With the Boltzmann equation for a metal (on r2SCAN's electron-phonon coupling, with PBEsol's spin-orbit correction), we obtain for HfZn intermetallic [No. 221] a mean free path of electrons at 300 K in r2SCAN, with any correction for spin-orbit coupling of 16.4 nm, a phonon-limited resistivity at 300 K of 27.11 μΩ cm, a resistivity at 300 K of a square wire 8 nm wide in r2SCAN, with any correction for spin-orbit coupling of 76.8 μΩ cm, a Drude lifetime of the electrons at 300 K in r2SCAN, with any correction for spin-orbit coupling of 30.1 fs, a ratio of the highest to the lowest resistivity by direction in r2SCAN, with any correction for spin-orbit coupling of 1.00 and a phonon-limited resistivity at 300 K along the best direction in r2SCAN, with any correction for spin-orbit coupling of 27.11 μΩ cm.
Calculations on Cu2HgSnSeS3 [No. 8] (temperature: 300) with Boltzmann equation in PET-MAD, on a structure that the potential relaxed and DFT didn't yield a share of the lattice thermal conductivity that is tunnelling between modes at 300 K by the Boltzmann equation in a learned potential of 5.77 %, a share of the heat-carrying phonons' scattering that is by four-phonon collisions at 300 K by the Boltzmann equation in a learned potential of 24.8 %, a free path beyond which half of the heat is carried at 300 K by the Boltzmann equation in a learned potential of 46.5 nm, a lattice thermal conductivity along a at 300 K by the Boltzmann equation in a learned potential of 1.76 W/(m K), a lattice thermal conductivity along b at 300 K by the Boltzmann equation in a learned potential of 1.76 W/(m K) and a lattice thermal conductivity along c at 300 K by the Boltzmann equation in a learned potential of 1.48 W/(m K).
With r²SCAN, we obtain for a (021)-oriented surface of BaMg5Au3 intermetallic [No. 63] a surface energy of 0.77 J/m2.
With HSE06, we obtain for Zn3InAlO6 [R3m] a calculated least direct gap of 3.11 eV and a calculated band gap with spin-orbit coupling of 3.10 eV.
With HSE06, we obtain for Li2MgSiS4 [Pmn21] a calculated band gap of 4.49 eV.
With HSEsol, of the electrons alone, at long wavelengths, we obtain for Zn3TeSe2 [No. 9] a birefringence of 0.003 and a refractive index of 2.579.
Calculations on MgZr2O5 [Cmcm] with HSE06 yield a calculated least direct gap of 6.23 eV, a calculated band gap with spin-orbit coupling of 6.10 eV, a density of 4.44 g/cm³ and an energy above competing phases of 32 meV/atom.
With linear response in r2SCAN, we obtain for calcium titanium nitride (CaTi3N4) [No. 166] an electron-phonon coupling λ of 0.59.
With r2SCAN, from the optical spectrum, we obtain for NiCu3 intermetallic [No. 65] a plasma energy of the free electrons of 7.03 eV.
With r²SCAN, we obtain for ordered Mg0.5Zn0.5Ag [No. 225] a phonon-limited resistivity at 300 K of 4.8 μΩ cm.
Calculations on a (001)-oriented surface of MgGaAl intermetallic [No. 62] with r²SCAN yield a work function of 3.91 eV.
With derived from AMSET without the carriers' screening of phonons (r2SCAN's bands fitted to HSE06's, with spin-orbit coupling), and from the phonons' Boltzmann equation (r2SCAN), we obtain for chalcopyrite lithium indium telluride a peak figure of merit with holes at 600 K for the lattice scaled from 300 K of 0.22.
With r2SCAN+rVV10, we obtain for a (103)-oriented surface of barium silver germanide (BaAg6Ge2) [No. 123] a surface energy of 1.03 J/m2.
Calculations on copper cadmium gallium sulfide (CuCd2GaS4) [No. 82] (temperature: 300) with Boltzmann equation in the hybrid HSE06 yield a mean lattice thermal conductivity in HSE06 at 300 K of 6.51 W/(m K), a lattice thermal conductivity in its worst direction at 300 K by the Boltzmann equation in HSE06 of 6.07 W/(m K), a ratio of the best direction's lattice thermal conductivity to the worst's at 300 K by the Boltzmann equation in HSE06 of 1.11, a mean width of the phonons, as a share of their frequency, at 300 K by the Boltzmann equation in HSE06 of 2.15 % and a share of the lattice thermal conductivity that is tunnelling between modes at 300 K by the Boltzmann equation in HSE06 of 1.46 %.
Calculations on Lu2Te3 (lutetium(III) telluride) [No. 70] with Boltzmann equation in r2SCAN yield a share of the lattice thermal conductivity that is tunnelling between modes at 300 K by the Boltzmann equation in r2SCAN of 6.68 %, a ratio of the best direction's lattice thermal conductivity to the worst's at 300 K by the Boltzmann equation in r2SCAN of 1.15, a lattice thermal conductivity in its worst direction at 300 K by the Boltzmann equation in r2SCAN of 2.20 W/(m K), a mean width of the phonons, as a share of their frequency, at 300 K by the Boltzmann equation in r2SCAN of 1.21 % and a mean lattice thermal conductivity in r2SCAN at 300 K of 2.3 W/(m K).
Calculations on ordered MgTe0.75S0.25 [No. 115] (temperature: 300, mass of: S, mass: 79.0) with Boltzmann equation in r2SCAN+rVV10, with S's mass set to 79 yield a mean lattice thermal conductivity at 300 K by the Boltzmann equation in r2SCAN, with one element's mass changed of 8.75 W/(m K), a lattice thermal conductivity in its best direction at 300 K by the Boltzmann equation in r2SCAN, with one element's mass changed of 9.61 W/(m K), a lattice thermal conductivity in its worst direction at 300 K by the Boltzmann equation in r2SCAN, with one element's mass changed of 7.05 W/(m K), a ratio of the best direction's lattice thermal conductivity to the worst's at 300 K by the Boltzmann equation in r2SCAN, with one element's mass changed of 1.36, a mean lattice thermal conductivity with one isotope of each element at 300 K by the Boltzmann equation in r2SCAN, with one element's mass changed of 9.09 W/(m K) and a mean width of the phonons, as a share of their frequency, at 300 K by the Boltzmann equation in r2SCAN, with one element's mass changed of 0.87 %.